Simulation summary

compound, space group, functional, mean force constant of Sr by r2SCAN [N/m]
AsCuSr, P6_3/mmc, "r²SCAN, harmonic", 73